| compound | symmetry | case | experiment | method | remark | electron affinity [eV] |
|---|---|---|---|---|---|---|
| InAl2NAs2 | - | (11-20) film, about 8 Å thick (on the ordered crystal's own axes), with P for the outermost As | - | HSE06 | - | 4.18 |
| Rb2AgRhCl6 | Fm-3m | (110) surface, 14.0 Å film | - | HSE12s | - | 5.13 |
| Cs2MnSnTe4(001) surface | Fddd, No. 70 | 6.3 Å thick film | - | PBEsol | - | 3.22 |
| mercury(II) selenide (HgSe) | Pmn2_1, No. 31 | (110)-oriented surface, 7.8 Å thick film | - | PBEsol | - | 4.60 |
| burnt lime (CaO) | P6_3/mmc, No. 194 | (11-20)-oriented surface, 9.9 Å thick film | CaO (Fm-3m): electron affinity 1 eV | r2SCAN | - | 1.09 |
| Ba4PbAt4 | - | (001) film, about 11 Å thick (on the ordered crystal's own axes), with Br for the outermost At | - | HSE06 | - | 1.99 |
| Sr2AsI | R-3m | (11-20) surface, 13.7 Å film | - | HSE06 | - | 2.15 |
| scandium(III) iodide (ScI3) | R-3, No. 148 | isolated sheet, 4 layers thick | - | WC | - | 4.10 |
| Cu2InAlSe4 | I-42m | (100) surface, 8.5 Å film | - | PBEsol | - | 4.26 |
| delafossite ScCuO2(11-20) surface | R-3m, No. 166 | 9.6 Å thick film | - | LDA | - | 2.33 |
| Cs2NiCl5(100) surface | I4mm, No. 107 | 7.2 Å thick film | - | HISS | - | 5.66 |
| thallium(I) astatide (TlAt) | Fm-3m, No. 225 | (001)-oriented surface, 10.5 Å thick film | - | r2SCAN | - | 3.04 |
| HfS2Cl2 | C2/m, No. 12 | isolated sheet, 2 layers thick | - | MS2 | - | 4.36 |
| plumbic oxide (PbO2) | Pnma, No. 62 | (100)-oriented surface, 12.2 Å thick film | - | r2SCAN | - | 7.08 |
| ordered Cs0.5Rb0.5YSe2(11-20) surface | P-6m2, No. 187 | 4.2 Å thick film | - | HSE06 | - | 2.09 |
| LaYO2Te(100) surface | I4mm, No. 107 | 4.0 Å thick film | - | TASK | - | 0.39 |
| ordered Hf0.5Ti0.5Te2(110) surface | Imma, No. 74 | 8.3 Å thick film | - | HSE06 | doubtful | 4.98 |
| ordered Hf0.4Zr0.6Se2 | C2/m, No. 12 | isolated sheet, 2 layers thick | - | N12-SX | - | 4.81 |
| Cs2OsO2F4(010) surface | C2/m, No. 12 | 12.6 Å thick film | - | r2SCAN | - | 3.96 |
| Hf2Pt2S3Se5 | Cm | sheet, 1 layer | - | rVV10 | doubtful | 5.10 |
| K2CdGeSe4(100) surface | I-42m, No. 121 | 11.9 Å thick film | - | mBEEF | - | 3.65 |
| MgPb3S4(11-20) surface | R-3m, No. 166 | 10.1 Å thick film | - | LDA | - | 4.28 |
| Ca2NiWO6 | P21/c | (010) surface, 8.3 Å film | - | PBEsol | - | 4.71 |
| Mg2CuInS4(100) surface | I-42m, No. 121 | 11.2 Å thick film | - | HSE06 | - | 3.39 |